InGa2Al2PAs4 (Cm)
functional: PBEsol+D3(BJ)
remark: doubtful: it includes the strain energy of another functional's geometry
energy of mixing from In3Al2PAs4 and Ga3Al2PAs4 in the Cm structure: 5.621 meV/atom